First-principles data

* NiAs-type PtSn, (0001) plane strained biaxially by -1.5%: HISS (remark: without LO-TO splitting) top zone-centre optical mode 195 cm^-1
* Ca$_2$GeTe$_3$ (No. 164): DFT (PBEsol) elastic stiffness coefficient c$_{33}$ 72.95 GPa, elastic stiffness coefficient c$_{44}$ 39.48 GPa, Poisson's ratio (Voigt–Reuss–Hill average) 0.241, longitudinal acoustic velocity (polycrystalline average) 4.045 km/s, speed of sound (shear waves, polycrystal) 2.362 km/s, Debye characteristic temperature from elastic data 252.3 K
* Pb3ZnSTe2Se (Pm), +1.2% uniaxial strain along [001]: hybrid DFT (HSE06) cell length a 7.536 Å, lattice constant b 4.365 Å, c 7.842 Å, density 6.920 g/cc, mean nearest-neighbour distance 2.708 Å, shortest S–X distance (X in the first shell) 2.775 Å
* V6ZnSb (Pm-3): DFT (r2SCAN) density 7.241 g/cc, mean nearest-neighbour distance 2.443 Å, cell length a 4.835 Å, Zn-site bond length averaged over the 12 nearest neighbours 2.689 Å
* Ba$_2$AlTaO$_6$ (No. 225): SevenNet-0 (machine-learned potential) atomic volume 13 Å³ per atom
* ordered AgGe$_2$Sb$_{2.5}$As$_{0.5}$ (No. 8): hybrid DFT (HSE06) calculated electronic band gap 0.0 eV
* TiNb$_3$S$_8$ (No. 12): DFT (LDA) atomic volume 18 Å³ per atom
* LaAu$_2$Zn$_2$ (No. 139), +1% uniaxial deformation along [001]: r2SCAN-L atomic volume 21 Å³ per atom
* PdNiSi$_4$ (No. 166): hybrid DFT (HSE06) mean density of states in a window of roughly ±0.2 eV centred on E$_F$ 0.258 states/eV per atom
* rhombohedral Ca$_3$SiO$_5$ (No. 160), (10$\bar{1}$0) plane strained biaxially by -1.2%: rigid-ion Morse (force field) (remark: without LO-TO splitting) top zone-centre optical mode 988 cm^-1
* BaZrAs$_2$O$_8$ (No. 147): DFT (PBEsol) effective mass of electrons 0.60 m_e
* RbTlHfF$_6$ (No. 149): vdW-DF3-opt2 atomic volume 21 Å³ per atom